Calculated properties

crystal & case & functional & shortest Mn-Ir distance [Å] & Bader charge of the Mn solute [e] & expansion normal to the boundary, relative to the clean one [Å] & magnetic moment of the Mn solute [μB] \\
\hline
Mn at the Σ3 (111)[1-10] symmetric tilt grain boundary (coherent twin) in fcc Ir & substituting for Ir, 1.3 solute atoms per nm² & r²SCAN & 2.71 & 1.00 & -0.01 & 3.47 \\